Calculated properties

We ran binary-encounter-Bethe (BEB) theory on Hartree-Fock orbitals with an ωB97M-V threshold on gaseous Ir(CO)(PMe3) (name: carbonyl(trimethylphosphine)iridium) (remark: not checked against measurements; Hartree-Fock's electronic state may differ from DFT's) and found that its total electron-impact ionization cross section at the peak is 21.3 Å² and its peak position of the electron-impact ionization cross section is 74 eV.